Simulation summary

GGA-PBEsol predicts that NiVBaP2 (#119) (-0.8% isotropic strain within the (110) plane) has a density of states within about 0.2 eV of the Fermi level of 0.453 states/eV per atom, a spin polarisation near the Fermi level of 48.18 %, a largest spin moment on one atom of 0.853 μB, an energy relative to the unstrained cell of 1.261 meV/atom and a mean in-plane stress, positive in tension of -1.378 GPa. OFR2 gives Ba3LaC4 (I4/mmm) (on the lattice of Ba3LaO4) (remark: doubtful: a missing or small moment may come from starting with too little spin, or none) a density of states within about 0.2 eV of the Fermi level of 0.888 states/eV per atom. MN15-L predicts that L12 Co3Ti (remark: doubtful) has a density of states within about 0.2 eV of the Fermi level of 0.825 states/eV per atom, a mean Fermi velocity of 2.938 10⁵ m/s, a spin polarisation near the Fermi level of -88.19 % and a largest spin moment on one atom of 1.493 μB. r2SCAN+SOC gives SnNbTi2 (#40) (using the Ti2VSn cell parameters) (remark: doubtful: the average over energy may be far from the value at the Fermi level itself, and can even change the other way) a density of states within about 0.2 eV of the Fermi level of 1.304 states/eV per atom.